HSE06 ΔSCF on r2SCAN+rVV10 geometries run on silanol-terminated SiO₂ (α-cristobalite, (101) face) with 4.9 single ≡Si–OH sites per nm², C atom (bonded to 3 H and Ga; one of 2 alike) of intact adsorbed GaMe2Cl, θ = 0.61 nm⁻² (remark: its lab check passed, but had no case like this) finished: binding energy Eb of the carbon 1s level with respect to the vacuum level of the surface without adsorbates (calibrated to one measured line) = 289.34 eV
rev-vdW-DF2 run on (001) face of bare monoclinic HfO₂, ordered monolayer of the phosphonic acid C7H9O3P (R-PO(OH)2 → RPO3H* + H*, R = benzyl, H* on a surface anion), areal density 3.79 nm⁻², 2-molecule supercell (remark: this kind of calculation missed its lab check; such tilts were far too large; includes a rearrangement of the surface) finished: average angle between the molecular tails and the surface normal = 36 deg
harmonic transition-state theory on rev-vdW-DF2 run on HCOOH* → HCO* + OH* on Mo(110) precovered with 5.3 I atoms/nm², slab cell with a surface area of 1.12 nm² (remark: this method missed its lab check on clean surfaces' barriers; the layer rearranges into a higher form than its reference, and a lower one may exist) finished: lg(k_fwd/s⁻¹) at 200 °C = 10.7, lg(k_fwd/s⁻¹) at 300 °C = 11.1, lg(k_fwd/s⁻¹) at 400 °C = 11.5, common logarithm of the rate constant of the back reaction in s⁻¹ per site, at 300 °C and unit coverages = -0.4
LAK on r2SCAN geometries run on non-crystalline In–Ga–Zn oxide with [In]:[Ga]:[Zn] = 3:2:1, In atom (bonded to 5 O; 2.98 Å from the defect) at interstitial H (charge -1; as H on metal; nearest metals In at 1.8 Å, Ga at 2.5 Å, Zn at 2.7 Å, In at 3.0 Å and Ga at 3.1 Å) (remark: such values missed their lab check, which had only other elements; a learned potential made the glass; usually not the lowest form at this charge) finished: indium-115 quadrupolar coupling C_Q = 123 MHz
r2SCAN+rVV10 run on vitreous CaMgSi₂O₆, one Ar atom, at one cell's bottleneck, in a ring of 1 Ca, 2 Mg, 3 Si and 6 O atoms, centred 1.12 Å from the nearest atom of the undisturbed glass, closest contact Ar to O 2.60 Å (remark: a learned potential made the glass; bonds of the glass change) finished: jump length across the barrier = 4.0 Å, max. net displacement of a matrix atom in the diffusion jump = 1.3 Å, hopping barrier for that one jump from its shallower minimum, using coarser settings = 0.45 eV, diffusion barrier of that individual hop from its more stable site, with coarser settings = 1.37 eV
PBEsol run on rs-GaN with 4.17 cation% Be and 4.17 cation% Zr, zero pressure, one Ga₄₄Be₂Zr₂N₄₈ SQS (remark: the same calculation in r2SCAN+rVV10 missed its lab check) finished: energy above the wurtzite phase = 770.0 meV per formula unit
r2SCAN+rVV10//rev-vdW-DF2 run on balanced reaction WF₆(g) + 3 CH₃CH₂OH(g) ⟶ W(s) + 6 HF(g) + 3 CH₃CHO(g) (remark: this method missed its lab check, putting depositions too far uphill) finished: reaction energy (electronic) = 6.02 eV, ΔG at 200 °C with each gas at 1 bar = 2.08 eV, ΔG at 300 °C with each gas at 1 bar = 1.35 eV, ΔG at 400 °C with each gas at 1 bar = 0.62 eV
r2SCAN molecular dynamics run on adsorbate-free buckled-dimer Si(100)-p(2×2) surface, one impact of a neutral 25 eV Br atom, incidence along the surface normal, impact parameter 1.79 Å with respect to first-layer Si and 0.84 Å with respect to Si at 1.4 Å depth, surface temperature 0 K, depth counted downward from the top host atom (remark: one trajectory, not a mean) finished: projectile depth in the 41.1 fs snapshot = -0.37 Å, projectile depth in the 50.6 fs snapshot = 0.24 Å, projectile depth in the 166.2 fs snapshot = 3.06 Å, projectile depth in the 361.2 fs snapshot = 2.18 Å, projectile depth in the 511.2 fs snapshot = -0.05 Å, projectile depth in the 694.2 fs snapshot = -2.73 Å
RPBE//r2SCAN+rVV10 run on initially bare hexagonal La2O3(0001), after replacing 7.5 O per nm² by 2 Cl each, reaction O(surface) + Cl2(g) → 2 Cl(surface) + 1/2 O2(g), 1.20 nm² cell (remark: not checked against measurements; a rebuilt layer, which a real surface needn't reach) finished: ΔEr averaged over coverage from 0 to this value = -1.70 eV
RPBE on rescaled r2SCAN geometries run on NbAs (I41md), free-standing 2.95 nm thick (001) film, 20 atomic layers, unlike faces with the top one Nb-terminated, with 8.3 N atoms/nm² adsorbed in an ordered layer on the top face, 300 K, current along the more conductive in-plane <100> axis (remark: not checked against measurements) finished: ballistic conductance per unit width at E − EF = -0.2 eV = 12.6 G₀/nm, ballistic conductance per unit width at E − EF = -0.1 eV = 11.9 G₀/nm, ballistic conductance per unit width at E − EF = +0.1 eV = 6.10 G₀/nm, ballistic conductance per unit width at E − EF = +0.2 eV = 6.34 G₀/nm
one-shot HSE06 on r2SCAN+rVV10 orbitals and geometries run on Pbcn ZrO₂ (100) slab in vacuum (6 cation layers), O exchanged for NH on both surfaces at 1 per 29 Å² each, indexed to lattice parameters 5.0, 5.6 and 5.2 Å (remark: not checked against measurements; the Pbcn crystal isn't quite a minimum; it may have no barrier to the lower form; sensitive to the arrangement of H; only metastable; the k-mesh can miss a band edge) finished: VBM depth below the mean vacuum level of the two faces = 6.53 eV, χ (mean of both faces) = 1.92 eV, calculated band gap Eg (counting any surface states) = 4.61 eV
r2SCAN run on Zn2SnO4 (P4122) with In on 3.12% of the Zn sites (7.7×10²⁰ cm⁻³), periodic array of neutral dopants, site beside 6 O, at the undoped r2SCAN lattice, a competing form, moved to the site beside 4 O, site symmetry 2 (remark: not checked against measurements) finished: ΔE relative to the preferred form with site symmetry 2 = 0.08 eV, mean radius R1 of the first coordination shell of In = 2.058 Å, smallest interatomic separation between In and its nearest neighbors (NN) = 2.045 Å, maximum nearest-neighbour distance of In = 2.071 Å, shift of In away from its nominal lattice site = 0.01 Å
r2SCAN + transition-state theory run on interstitial H in amorphous Sn-Zn-O with an Sn/Zn atomic ratio of 1/1, avg. over sites (remark: a learned potential made the glass; not checked against measurements) finished: log₁₀ Γ (Γ in s⁻¹), minimum-barrier O-to-O proton hop, charge +1, T = 100 °C = 5.7, log₁₀ Γ (Γ in s⁻¹), minimum-barrier O-to-O proton hop, charge +1, T = 250 °C = 7.8, log₁₀ Γ (Γ in s⁻¹), minimum-barrier O-to-O proton hop, charge +1, T = 400 °C = 9.0
r2SCAN+rVV10//rev-vdW-DF2 run on dissociation of AlH(CH₃)₂* into AlH(CH₃)* and CH₃* on the Al-terminated RuAl(100) slab precovered by PF₃ at 1.9 per nm², slab cell with a surface area of 1.07 nm² (remark: the same calculation in rev-vdW-DF2 missed its lab check on clean surfaces' barriers; it may split as it lands) finished: activation energy (Ea) relative to the adsorbed reactant state = 0.91 eV
PBEsol on HSE06 geometries run on β-Ga₂O₃, Rh substitutional on Ga (RhGa), q = +1, S = 1/2, 6-fold coordinated Ga site with a mean O–Ga distance of 2.00 Å, approximate Cs symmetry finished: total spin population on the Ga atoms = 0.01 electrons, total spin population on the O atoms = 0.43 electrons, total spin population on the Rh atoms = 0.56 electrons
rev-vdW-DF2 run on monolayer WS2 on a polar monolayer of α-In2Se3, √7×√7 on 2×2 cells, rotated by 19°, the polar layer strained to fit, the polar layer's dipole towards WS2, which lies on its fourfold side (remark: not checked against measurements) finished: conduction band offset of WS₂ relative to the polar layer = 0.710 eV, WS₂ CB edge vs. vacuum below the polar layer = -5.151 eV